Te2As2S, sheet, two layers, parallel, Te over S | sX-LDA | electron affinity 4.26 eV
La2Lu2Si2O in I4/mmm | SevenNet-l3i5 (machine-learned potential) | elastic constant C44 24.96 GPa | highest zone-centre vibration of the computed cell 263.1 cm⁻¹ | Poisson's ratio (Hill average) 0.339 | longitudinal speed of sound in a polycrystal 4.368 km/s | transverse speed of sound in a polycrystal 2.157 km/s | elastic Debye temperature 253.4 K
Mn2CoRhZn4 in #123, (1,1) superlattice | HSE | magnetic moment 1.25 μB/atom
STeZn<sub>2</sub> in I-42d, no. 122 | HSE | density 5.006 g/cm³ | mean distance to the nearest neighbour 2.442 Å | lattice constant a 5.784 Å | lattice constant c 11.52 Å | mean distance from Zn to its 4 nearest neighbours 2.508 Å